Ti<sub>4</sub>NbNi (space group P4/mmm) by r2SCAN meta-GGA -> formation energy per atom -0.08 eV per atom